orthorhombic ordered Ga0.2Al0.8P (Imm2) was studied in PBEsol, where its softest optical mode frequency at q = 0 (negative if unstable) equals 87.32 cm^-1, its direction-averaged optical dielectric constant equals 8.743 and its directionally averaged long-wavelength refractive index equals 2.957.
Within LDA, PdSe2 (Pa-3) is found to have a density of states within about 0.4 eV of the Fermi energy of 0.579 states/eV per atom.